ScRhZn₄ (1 1 1) surface (space group #216), 3 Zn termination above Rh, from the bulk band edges by r2SCAN meta-GGA -> EA 3.6 eV
K₂CdO₂ (space group #60), antisite Cd on the K sublattice (Cd_K), at the chemical potential limit most favorable to the defect by r2SCAN with HSE06 band edges (remark: further charges may be stable) -> formation energy with the Fermi level at midgap -0.14 eV
ZnO, Al migration by the vacancy mechanism, wurtzite, on Zn's site, paired with a vacancy of Zn, charge -1 by r2SCAN meta-GGA (remark: this method missed its lab check) -> migration barrier in the (0 0 1) plane 1.81 eV
FrAl(NH₂)₄ (space group #85) by r2SCAN+rVV10 -> shortest N–H distance 1.01 angstrom, shortest Al–N distance 1.85 angstrom, shortest Fr–N distance 3.45 angstrom